Computed values

PET-OMAD-S (machine-learned potential) gives CaWAs3 (C2/m) (remark: without LO-TO splitting) a maximum zone-center phonon frequency (no LO-TO splitting) of 299 cm⁻¹.

HSE06 hybrid DFT gives CsPbInCl6 (P312) (biaxial ε∥ = -1.5%, (0001) plane) a computed Eg (direct) of 4.774 eV, a strain energy of 1.573 meV atom⁻¹ and a mean in-plane stress (negative in compression) of -0.410 GPa.

DFT (PBEsol) predicts that CaMgGa2Al (I-4m2) has a density of states within about 0.2 eV of the Fermi energy of 0.247 states/eV per atom, a Hill shear modulus of 43.18 GPa, a Hill-averaged Young's modulus of 103.5 GPa, an elastic stiffness coefficient c11 of 104.6 GPa, an elastic stiffness coefficient c12 of 35.84 GPa and an elastic stiffness coefficient c13 of 25.31 GPa.

HSE06 hybrid DFT predicts that Na2MnSiSe4 (P-4) (biaxial ε∥ = -0.5%, (100) plane) has a magnetic moment per atom of 0.00 μB per atom.